DFT results

formula  space group  case  functional  result
GdSiTe3  R-3, #148  Gd-155 Mossbauer data  r2SCAN+rVV10  δ(Gd) relative to the SmPd3 source 0.48 mm/s; e²qQ for Gd -1.36 mm/s; electric field gradient Vzz at Gd -3.09 ×10²¹ V/m²; Gd quadrupolar asymmetry parameter ηQ 0.01
Co3Ta4  P6/mmm, #191  -  r²SCAN  shear modulus 114 GPa; Young's modulus 291 GPa; transverse contraction ratio 0.28; theoretical density 14.6 g/cm3; bulk modulus of elasticity 216 GPa; universal elastic anisotropy (AU) 0.37
Ga3InZn4Ca2  P-4m2, #115  -  r²SCAN  closest Zn–Ga contact distance 2.44 Å; closest Zn–In contact distance 2.68 Å; closest Ca–Ga contact distance 3.21 Å
La3InAl2  P-3m1  -  r²SCAN  formation energy per atom -0.46 eV/atom
Ca3CuAg3  C2/m  -  r²SCAN  average partial charge on calcium by Bader partitioning 1.36 e; average partial charge on copper by Bader partitioning -0.58 e; average partial charge on silver by Bader partitioning -1.17 e
Cu6YO8  Fm-3m, #225  -  r²SCAN  ε2 at 3 eV excluding the intraband (Drude) term 4.4; ε2 at 5 eV excluding the intraband (Drude) term 2.7
Mg6Y3La  P21/m, #11  -  r²SCAN  magnetic moment 0.07 μB per atom
HfUPbO6  P-31c, #163  -  r²SCAN  Pb 6s electron count per atom (filled states) 1.9; VBM-referenced center of mass of the occupied Pb 6s partial DOS -5.45 eV; Pb 6p electron count per atom (filled states) 0.8; VBM-referenced center of mass of the occupied Pb 6p partial DOS -3.36 eV; U 6d electron count per atom (filled states) 1.7; VBM-referenced center of mass of the occupied U 6d partial DOS -3.76 eV